{"compound": "amorphous SiO2 with 4.1 OH per nm²", "system": "(cyclopentadienyl)trimethoxohafnium adsorbed on a full inhibitor layer of bis(dimethylamino)dimethylsilane (bound by SiMe2(NMe2)2 + H* → SiC4H12N* + C2H7N; 2.1 per nm²), less one molecule per cell,, 1.45 nm² cell", "method": "r²SCAN+rVV10", "remark": "not checked against measurements; one patch of a glass that a learned potential made; the reference layer relaxed to a lower form; the slab has a lower form", "molecular adsorption energy (negative if bound) [eV]": -0.89}
{"compound": "amorphous Si3N4 with 4.3 NH2 and 4.3 NH per nm²", "system": "dicarbonyl(methylcyclopentadienyl)(nitrosyl)molybdenum adsorbed on a full inhibitor layer of acetic acid (bound by AcOH + NH2* → C2H3O2* + NH3; 4.3 per nm²), 1.16 nm² cell", "method": "ωB97M-V//r²SCAN+rVV10", "remark": "not checked against measurements; one patch of a glass that a learned potential made; the slab has a lower form", "molecular adsorption energy (negative if bound) [eV]": -1.01}